Calculated properties

With r2SCAN+rVV10, we obtain for P63/mmc Zn(0001) on Pnma GeS(100) (remark: this method failed a lab check: work of separation) an interfacial work of separation of 0.547 J m-2.
With r2SCAN+rVV10, we obtain for Pnma TiSi(001) on Pnma SrZnO2(100) (remark: this method failed a lab check: work of separation) an interfacial work of separation of 1.38 J m-2.
With r2SCAN+rVV10, we obtain for the TiC (001)/Mo (110) interface an interfacial work of separation of 3.89 J m-2, a work of adhesion (capped at twice the metal surface energy) of 3.89 J m-2, a contact angle of 81.2 deg and a film–substrate separation of 1.54 angstrom.
With r2SCAN+rVV10, we obtain for tetragonal Ti5Si4 (001) on cubic SrMg (100) an interfacial work of separation of 2.30 J m-2, a shortest interatomic distance across the interface of 2.60 angstrom and a ΔΦ (Ti5Si4 relative to SrMg) of 0.990 eV.
With r2SCAN+rVV10, we obtain for tetragonal SrHBr (001) on tetragonal AgInSe2 (101) an interfacial work of separation of 0.163 J m-2, a shortest interatomic distance across the interface of 3.20 angstrom and a dipole-induced potential shift at the interface of -0.0800 eV.
Calculations on Fm-3m MgSe(100) on F-43m AlAs(110) with r2SCAN+rVV10 yield an interfacial work of separation of 0.722 J m-2, a shortest interatomic distance across the interface of 2.60 angstrom and a dipole-induced potential shift at the interface of -1.53 eV.
Calculations on hexagonal MgB2 (10-10) on trigonal SnSe2 (0001) with r2SCAN+rVV10 (remark: this method failed a lab check: work of separation) yield an interfacial work of separation of 1.86 J m-2.
Calculations on face-centered cubic Pb (111) on InSe (0001) [P-6m2] with r2SCAN+rVV10 (remark: this method failed a lab check: work of separation) yield an interfacial work of separation of 0.386 J m-2.
With r2SCAN+rVV10, we obtain for orthorhombic Rb2P3 (111) on tetragonal CuGaSe2 (101) an interfacial work of separation of 0.478 J m-2, a shortest interatomic distance across the interface of 2.22 angstrom and a dipole-induced potential shift at the interface of -1.38 eV.
Calculations on monoclinic Y2Si2O7 (110) on trigonal HfSe2 (0001) with r2SCAN+rVV10 yield an interfacial work of separation of 0.362 J m-2, a shortest interatomic distance across the interface of 2.90 angstrom and a dipole-induced potential shift at the interface of 0.501 eV.
Calculations on hexagonal BeO (0001)A on monoclinic Te2O5 (001) with r2SCAN+rVV10 yield an interfacial work of separation of 1.71 J m-2, a shortest interatomic distance across the interface of 1.55 angstrom and a dipole-induced potential shift at the interface of -0.240 eV.
Calculations on bct In (110) on monoclinic MoTe2 (001) with r2SCAN+rVV10 yield an interfacial work of separation of 0.499 J m-2, a shortest interatomic distance across the interface of 3.06 angstrom and a ΔΦ (In relative to MoTe2) of -0.642 eV.
With r2SCAN+rVV10, we obtain for orthorhombic Ag2SiO3 (001) on β-Li3Sb (100) an interfacial work of separation of 2.34 J m-2, a shortest interatomic distance across the interface of 1.80 angstrom and a dipole-induced potential shift at the interface of 2.12 eV.
With r2SCAN+rVV10, we obtain for Fm-3m TiN(100) on Ia-3d Gd3Ga5O12(110) (remark: this method failed a lab check: work of separation) an interfacial work of separation of 1.68 J m-2.
With r2SCAN+rVV10, we obtain for Cu(001) on SiO2(110) (rutile structure) (remark: this method failed a lab check: a work of adhesion's change between two substrates) an interfacial work of separation of 1.07 J m-2, a work of adhesion (capped at twice the metal surface energy) of 1.07 J m-2 and a contact angle of 118 deg. In experiments on Cu on SiO2, the work of adhesion is 1.44 J/m² (1273 K, solid metal, contact angle).
With r2SCAN+rVV10, we obtain for cubic LaMg (111) on rhombohedral B13C2 (0001) an interfacial work of separation of 4.37 J m-2, a shortest interatomic distance across the interface of 2.38 angstrom and a ΔΦ (LaMg relative to B13C2) of -2.84 eV.